TiMnCoSn (F-43m); DFT-r2SCAN; ΔE_f: -0.2 eV atom⁻¹
V4GaC2Sb (P-6m2); DFT-r2SCAN; ΔE_f: -0.4 eV atom⁻¹
K2Ti2O3Se2 (C2/m); DFT-r2SCAN; ΔE_f: -2.3 eV atom⁻¹
La2OI3 (C2/m); r²SCAN+rVV10; ΔE_f: -2.3 eV atom⁻¹
Y2Mo2Ge2C (C2/m); DFT-r2SCAN; ΔE_f: -0.6 eV atom⁻¹
Ba5Mg2Zn (Pbam); DFT-r2SCAN; ΔE_f: 0.0 eV atom⁻¹
Mg3Ga2 (P4/mbm); DFT-r2SCAN; ΔE_f: -0.1 eV atom⁻¹
Rb2CuICl3 (Aea2); r²SCAN+U+rVV10; ΔE_f: -1.5 eV atom⁻¹
Ba2SeS (I41/amd); r²SCAN+rVV10; ΔE_f: -2.4 eV atom⁻¹
RbKZn2P2 (P-3m1); r²SCAN+rVV10; ΔE_f: -0.6 eV atom⁻¹
C30H26Cu3N4O10 (P-1); r²SCAN+rVV10; ΔE_f: -0.2 eV atom⁻¹
C15H14Cl2N2O2 (P-1); r²SCAN+rVV10; ΔE_f: -0.2 eV atom⁻¹
C14H24N6O12S2Zn (P-1); r²SCAN+rVV10; ΔE_f: -0.6 eV atom⁻¹
Sr2AgGa (Amm2); DFT-r2SCAN; ΔE_f: -0.3 eV atom⁻¹
C12H18N2O4 (P2_1); r²SCAN+rVV10; ΔE_f: -0.3 eV atom⁻¹
Tb4Ni10Ga21 (C2/m); DFT-r2SCAN; ΔE_f: -0.5 eV atom⁻¹
Ba2ScHO3 (P4/nmm); DFT-r2SCAN; ΔE_f: -2.8 eV atom⁻¹
K3Pr2AcO6 (C2/m); DFT-r2SCAN; ΔE_f: -2.8 eV atom⁻¹
La4Bi2AsN2 (C2/m); r²SCAN+rVV10; ΔE_f: -1.4 eV atom⁻¹
Ca2Co2Ni15 (R-3m); DFT-r2SCAN; ΔE_f: 0.0 eV atom⁻¹
RbEuZnSe3 (Cmcm); r²SCAN+rVV10; ΔE_f: -1.5 eV atom⁻¹
SrAg(SO4)2 (P-1); DFT-r2SCAN; ΔE_f: -1.7 eV atom⁻¹
LaMn4P12 (Im-3); DFT-r2SCAN; ΔE_f: -0.5 eV atom⁻¹
Na3TlPa2Se6 (C2/m); r²SCAN+rVV10; ΔE_f: -1.4 eV atom⁻¹